Calculated properties

[GLLB-SC] rock-salt CsF: hole effective mass (harmonic mean over directions) = 1.965 m_e
[PBEsol] Pt2Si [P-62m]: min. optical phonon freq. at Γ (imag. as negative) = 47.01 1/cm